Simulation summary

At the r²SCAN level, HfSnS4 (space group I212121) shows a hole mass (harmonic mean over directions) of 1.127 m_e and an energy relative to the I-4m2 order of -9.792 meV/atom.
According to GGA-PBE, Sc2InGaO6 (space group P-6m2) has a hole mass (harmonic mean over directions) of 1.196 m_e.
At the LDA level, PbSnSSe (space group No. 38) shows a hole mass (harmonic mean over directions) of 0.130 m_e.
According to GGA-PBEsol, zinc blende indium phosphide (space group No. 216) (ε_biax = -1.2% in the (001) plane) has a hole mass (harmonic mean over directions) of 0.115 m_e, an energy relative to the unstrained cell of 2.072 meV/atom and a mean in-plane stress, positive in tension of -1.106 GPa. Experiment gives unstrained InP (F-43m) a hole mass of 0.6 m_e (300 K).